Calculated properties

Formula & Symmetry & System & Method & Remark & Result & experimental value \\
\hline
alpha-Zr(11-20) & #194 & 6.5 Å film & DFT (PBE) & - & mean distance to the nearest neighbour 3.052 Å; distance between the film's outermost nuclei 4.535 Å; shortest distance between two atoms 3.052 Å & - \\
ordered Mg$_{0.5}$Cd$_{0.5}$Te & #115 & Te-site Se, 1 in 16 & DFT (PBE) & - & substitution energy -0.5 eV & - \\
zinc-blende BP(110) & #216 & 16.0 Å film & hybrid DFT (HSE06) & - & electron affinity 4.8 eV & - \\
ordered Sn$_{0.125}$Si$_{0.25}$Ge$_{0.625}$ & #111 & - & PET-MAD-S 1.6 (machine-learned potential) & - & volume 24 Å³ per atom & - \\
InCu$_{3}$O$_{2}$(100) & #3 & 9.1 Å film & DFT (PBE) & - & mean distance to the nearest neighbour 1.938 Å; shortest distance between two atoms 1.834 Å & - \\
VGeH & #187 & - & MACE-MPA-0 (machine-learned potential) & doubtful: it relaxed to a cell whose proportions differ from the given one's by over 8% & volume 11 Å³ per atom & - \\
Mg$_{3}$Se$_{2}$S(010) & #36 & 3.6 Å film & HSE06@PBE & - & calculated smallest direct gap 4.237 eV & - \\
TlGaSSe & - & S-site As in a sheet, 25% As & DFT (r2SCAN) & - & calculated widest gap near the Fermi level 1.156 eV; calculated gap between filled and empty levels 0.000 eV & - \\
NbSe$_{2}$ & #194 & 2D sheet, 3 layers & SCAN & - & density of states within about 0.2 eV of the Fermi level 0.832 states/eV per atom & - \\
diamond cubic Si & Fd-3m & - & DFT (PBE) & - & shear modulus (Hill average) 62.67 GPa; Young's modulus (Hill average) 152.2 GPa; elastic constant C11 153.1 GPa; elastic constant C12 56.78 GPa; elastic constant C44 74.73 GPa; Poisson's ratio (Hill average) 0.215 & shear modulus = 66.2 GPa, Young's modulus = 179 GPa (diamond cubic, 298 K), C11 = 165.77 GPa (diamond, 298 K, p-type, 410 ohm cm, ultrasound), C12 = 63.9 GPa (diamond, 300 K), C44 = 79 GPa (A4 (diamond), single crystal), Poisson's ratio = 0.279 \\
CuCo2BiO4 & P-1 & - & DFT (PBEsol) & doubtful & density of states within about 0.4 eV of the Fermi level 0.349 states/eV per atom & - \\
WO3 & P-421m & V substituting for W, 1 in 8 & DFT (PBE) & - & lattice constant a 7.593 Å; lattice constant c 3.951 Å; mean distance from the doped site to its 6 nearest neighbours 1.923 Å; change in volume per atom -0.774 % & - \\
bcc Li(110) & - & 9.7 Å film & DFT (PBEsol) & - & calculated band gap 0.0 eV & bulk Li (bcc, Im-3m): band gap = 0 eV (a metal, no gap) \\
MnPdGe(10-10) & #189 & 4.0 Å film & DFT-LDA & - & net moment 1.3 μB per atom & - \\
ordered PbTe$_{0.5}$S$_{0.5}$(11-20) & #166 & 4.4 Å film & optB88-vdW & - & ionization potential 4.8 eV & - \\
Be & P63/mmc & neutral B interstitial, 72-atom cell & DFT (r2SCAN) & - & density of states within about 0.4 eV of the Fermi level 0.077 states/eV per atom & - \\